## loss of one I atom from adsorbed CH3CH2I to the Mo(110) surface, leaving C2H5* and I*, at a CH2CHCHCH2 precoverage of 1.8 per nm², surface cell area 1.12 nm²
harmonic transition-state theory on r²SCAN+rVV10//rev-vdW-DF2 results
remark: the same calculation in rev-vdW-DF2 missed its lab check on clean surfaces' barriers; the layer has a lower arrangement that the search missed; any barrier to entering the layer is left out; the saddle is mainly another motion than the bond's breaking; further bonds break past the saddle
log10 of the reactive sticking coefficient at 300 °C, neglecting site blocking by the layer: 0.0